HSE06+D3(BJ) predicts that Br4 Cl1 I3 [Imm2] (remark: doubtful: it relaxed to a cell whose proportions differ from the given one's by over 8%) has a CBM effective mass of 0.80 mₑ.

optB88-vdW predicts that CuMgZnAlS4 [I-4] has a CBM effective mass of 0.21 mₑ.

DFT-PBEsol predicts that Ga1 I1 O6 Sn1 [P312] has a CBM effective mass of 0.36 mₑ.

optB88-vdW predicts that SiGe3S6Se2 [P1] (remark: doubtful: it relaxed to a cell whose proportions differ from the given one's by over 8%) has a CBM effective mass of 0.67 mₑ.

DFT-PBEsol predicts that ordered MgS$_{0.4}$Se$_{0.6}$ [Imm2] has a CBM effective mass of 0.21 mₑ.

DFT-HSE06 predicts that Cu2 Se4 Si1 Sr1 [I$\bar{4}$2m] has a CBM effective mass of 0.19 mₑ.

DFT-PBEsol predicts that Cl4 Hg1 Pb1 Tl2 [C2/m] has a CBM effective mass of 0.35 mₑ.

DFT-PBEsol predicts that Br3 Fr2 I2 Li3 [C2/m] has a CBM effective mass of 0.30 mₑ.

DFT-r2SCAN gives Cd1 S2 Te2 Zn3 [Amm2] a CBM effective mass of 0.15 mₑ.

DFT-r2SCAN predicts that I1 Mn1 O2 Sb1 [P2$_1$/m] (remark: not the ground state) has a CBM effective mass of 0.91 mₑ.

DFT (LDA) gives Al2 Cu2 S2 Se1 Te1 [P1] a CBM effective mass of 0.20 mₑ.

LMBJ predicts that NaLi2P [Fm-3m] has a CBM effective mass of 0.36 mₑ.

DFT-PBEsol gives Al1 Lu1 O6 W1 [P312] a CBM effective mass of 1.10 mₑ.

DFT-PBEsol predicts that YCuSe2 [R-3m] has a CBM effective mass of 0.61 mₑ.

DFT-r2SCAN gives As1 Cl4 F1 Fr2 O1 [I4mm] (remark: doubtful: two programs disagree under PBEsol) a CBM effective mass of 0.88 mₑ.

BLYP gives Br3 Cl1 Cs2 Pd1 [Amm2] (remark: doubtful) a CBM effective mass of 1.66 mₑ.

PBEsol+D3(BJ) gives Ag1 Br3 Pb1 [Pm] (remark: doubtful) a CBM effective mass of 0.39 mₑ.

rVV10 predicts that Ag1 H1 Se1 [Aem2] (remark: doubtful) has a CBM effective mass of 0.35 mₑ.

r²SCAN+D3(BJ) gives Cu1 K5 O4 [C2/m] a CBM effective mass of 5.87 mₑ.

DFT-HSE06 gives Ag1 Hg2 In1 Se4 [I$\bar{4}$2m] a CBM effective mass of 0.04 mₑ.

GAM gives RbAlSi [P-6m2] a CBM effective mass of 0.32 mₑ.

DFT-r2SCAN predicts that As1 Br6 Li2 Tl1 [R$\bar{3}$] has a CBM effective mass of 0.66 mₑ.

HSE03 gives Br5 Cl1 Rb2 V2 [Amm2] (remark: not the ground state) a CBM effective mass of 0.83 mₑ.

DFT-r2SCAN predicts that Ag1 I4 Rb3 [Cmmm] has a CBM effective mass of 0.36 mₑ.